First-principles data

GGA-PBE predicts that the (111) facet of yttrium boride (YB$_6$) in Pm-3m, no. 221 (d$_{slab}$ = 7.1 Å) has a work function φ of 4.71 eV. As measured, YB6 (Pm-3m) has a work function of 2.22 eV (extrapolated to 0 K; increases linearly with temperature, thermionic emission).
LDA predicts that the neutral $\mathrm{Ga_{Al}}$ defect (site 1 of 3) in ordered Ga$_{0.5}$Al$_{1.5}$BN$_3$ in Cm, no. 8 (36-atom cell, μ$_i$ = μ$_i$(pure element)) (remark: doubtful: it includes the strain energy of another functional's geometry) has a defect formation enthalpy ΔH$_f$ of 1.90 eV.
GGA-PBEsol gives fluorite-type CoSi$_2$ a lattice parameter along the a axis of 5.311 Å. In experiments on it, a = 5.365 Å (300 K).
GGA-PBEsol predicts that the neutral $\mathrm{Va_{Si}}$ defect in HfSiO$_4$ in F-43m, no. 216 (24 atoms/cell) has a computed largest energy gap near the Fermi level of 3.047 eV and a computed E$_{gap}$ (HOMO-LUMO) of 0.262 eV. Experiment gives undoped HfSiO4 (amorphous) a band gap of 6.0 eV.